Computed values

compound	method	remark	static k value
amorphous Zn39Ga33In28 oxide	r2SCAN meta-GGA	a learned potential made the glass	13.5
amorphous Ta2O5-HfO2 (34.7 mol% HfO2, balance Ta2O5)	r2SCAN meta-GGA	a learned potential made the glass	17.3
amorphous Na2O/TiO2-doped SiO2 (6.4 mol% Na2O and 5.3 mol% TiO2)	r2SCAN meta-GGA	a learned potential made the glass	4.49
amorphous Si0.27C0.2N0.25H0.28 (2.561 g/cm3)	r2SCAN meta-GGA	a learned potential made the glass	7.02
amorphous TiO2-BaO-ZrO2-SiO2 (25 mol% BaO, 15 mol% ZrO2 and 8 mol% SiO2, balance TiO2)	r2SCAN meta-GGA	a learned potential made the glass	18.9
amorphous ZnO-SnO2-Ga2O3-In2O3 (33.3 mol% SnO2, 4.8 mol% Ga2O3 and 2.7 mol% In2O3, balance ZnO)	r2SCAN meta-GGA	a learned potential made the glass	15.2
amorphous Ta2O5-La2O3-ZrO2-TeO2 (30.2 mol% ZrO2, 19 mol% La2O3 and 11.1 mol% TeO2, balance Ta2O5)	r2SCAN meta-GGA	a learned potential made the glass	20.8
amorphous Te51Si39Sb10	r2SCAN meta-GGA	a learned potential made the glass	12.6
amorphous La0.69Si0.31O1.31N0.23	r2SCAN meta-GGA	a learned potential made the glass	21.1
amorphous Zr64La36 oxide	r2SCAN meta-GGA	a learned potential made the glass	23.7
amorphous HfO2-Al2O3 (26.6 mol% Al2O3, balance HfO2)	r2SCAN meta-GGA	a learned potential made the glass	16.1
amorphous P2O5/La2O3-doped SiO2 (6.7 mol% P2O5 and 5.6 mol% La2O3)	r2SCAN meta-GGA	a learned potential made the glass	5.27
amorphous Nb2O5/SiO2-doped TiO2 (9.9 mol% Nb2O5 and 9.9 mol% SiO2)	r2SCAN meta-GGA	a learned potential made the glass	24.5
amorphous SiO2-B2O3-Al2O3 (20.3 mol% B2O3 and 6.3 mol% Al2O3, balance SiO2)	r2SCAN meta-GGA	a learned potential made the glass	3.87
amorphous Si95Ca5 oxide	r2SCAN meta-GGA	a learned potential made the glass	4.50
amorphous SiO2-Al2O3-CaO (17.6 mol% Al2O3 and 15.3 mol% CaO, balance SiO2)	r2SCAN meta-GGA	a learned potential made the glass	6.46
amorphous Nb2O5-GeO2-SiO2-Ta2O5 (28.4 mol% SiO2, 24.3 mol% Nb2O5 and 10.8 mol% Ta2O5, balance GeO2)	r2SCAN meta-GGA	a learned potential made the glass	10.6
amorphous Al90Mg10 oxide	r2SCAN meta-GGA	a learned potential made the glass	8.88
amorphous Se80Ge14S6	r2SCAN meta-GGA	a learned potential made the glass	7.48
amorphous Ta2O5/GeO2-doped TiO2 (12.4 mol% Ta2O5 and 12.4 mol% GeO2)	r2SCAN meta-GGA	a learned potential made the glass	23.5
amorphous SiO2-K2O-P2O5-MgO (13.2 mol% K2O, 6.6 mol% P2O5 and 6 mol% MgO, balance SiO2)	r2SCAN meta-GGA	a learned potential made the glass	5.01
amorphous SnO2-Ga2O3-ZnO (18.5 mol% ZnO and 15.6 mol% Ga2O3, balance SnO2)	r2SCAN meta-GGA	a learned potential made the glass	13.5
amorphous Ge48Se38Sb9Si5	r2SCAN meta-GGA	a learned potential made the glass	21.1
amorphous MgO-doped HfO2 (15 mol% MgO)	r2SCAN meta-GGA	a learned potential made the glass	18.6
amorphous HfO2-TiO2-Ta2O5 (26.9 mol% TiO2 and 7.5 mol% Ta2O5, balance HfO2)	r2SCAN meta-GGA	a learned potential made the glass	21.9
amorphous Zr0.81Al0.13Sc0.06O0.76N0.76	r2SCAN meta-GGA	a learned potential made the glass	28.0
amorphous ZrO2-GeO2-PbO (25 mol% GeO2 and 9 mol% PbO, balance ZrO2)	r2SCAN meta-GGA	a learned potential made the glass	18.6
amorphous Si19Sb12Se54S15	r2SCAN meta-GGA	a learned potential made the glass	10.4
amorphous Ta2O5-HfO2 (43.8 mol% HfO2, balance Ta2O5)	r2SCAN meta-GGA	a learned potential made the glass	19.6
amorphous Hf55Zr45 oxynitride with 15% N	r2SCAN meta-GGA	a learned potential made the glass	22.7
amorphous Ta2O5-doped GeO2 (6.4 mol% Ta2O5)	r2SCAN meta-GGA	a learned potential made the glass	6.51
amorphous Nb2O5-doped Al2O3 (16 mol% Nb2O5)	r2SCAN meta-GGA	a learned potential made the glass	11.4